Computed values

Within r2SCAN on HSE06 geometries, As on Si's site next to a vacancy of O in alpha-quartz SiO2 (space group P3221) (charge 0, spin 1/2, about C1 symmetry, nucleus: O with 1 Si at 1.60 Å and 1 As at 1.78 Å, 4.56 Å from the atom with the most spin) (remark: in a test radical the isotropic part was over 25% off the all-electron value) is found to have an isotropic ¹⁷O hyperfine coupling a of -102 MHz and an axial ¹⁷O hyperfine coupling b (A∥ = a + 2b) of -12.6 MHz.
Within r2SCAN on HSE06 geometries, a S-on-O substitution (S_{O}) in monoclinic hafnium oxide (charge -1, spin 1/2, on the O site with 3 Hf at a mean 2.08 Å, about C1 symmetry, nucleus: O with 4 Hf at 2.13 to 2.27 Å, 2.14 Å from the atom with the most spin) (remark: in a test radical the isotropic part was over 25% off the all-electron value) is found to have an isotropic ¹⁷O hyperfine coupling a of -4.10 MHz and an axial ¹⁷O hyperfine coupling b (A∥ = a + 2b) of -5.76 MHz.
Within DD-PBE0 on HSE06 geometries, a Cu-on-Al substitution (Cu_{Al}) in α-alumina (charge -1, spin 1/2, about C1 symmetry, nucleus: O with 3 Al at 1.81 to 1.91 Å and 1 Cu at 1.98 Å, 1.98 Å from the atom with the most spin, mean of 2 alike) is found to have an isotropic ¹⁷O hyperfine coupling a of -11.8 MHz, an axial ¹⁷O hyperfine coupling b (A∥ = a + 2b) of -4.26 MHz, a quadrupole coupling eQVzz/h of ¹⁷O of 2.17 MHz and a net spin on the atom (in its Voronoi cell) of 0.016 electrons.